HISS run on SiO2/Si0.75Ge0.25(110) interface with the Si0.75Ge0.25 strained to Si, Si dangling bond (backed by three Si, a centre of the Pb family) near the interface, 0.7 Å into the Si0.75Ge0.25 from interface 2, total charge -1, reaction: Si-H + H in a bond of the channel → bare Si + H2 (remark: one path at one site in one model; the bonds that change differ from those named; a higher saddle may be missing; a lower spin state wasn't relaxed; the same calculation in HSE06 missed its lab check) finished: energy of the transition state relative to the neutral dangling bond alone, H2 in the gas and an electron at the conduction edge of Si0.75Ge0.25 = 1.76 eV